an SnS-type monolayer of PbS (in a form with no polar shift, on its own relaxed lattice) was studied in r2SCAN+rVV10 (remark: not checked against measurements; it has no polar well), where its energy relative to the polar form equals 0.00 meV per 4-atom cell. Within r2SCAN+rVV10, SnS-type Pb2SSe monolayer, PbS side up and PbSe side down (PE phase, fixed FE cell) (remark: not checked against measurements) is found to have an energy relative to the polar form of 3.08 meV per 4-atom cell.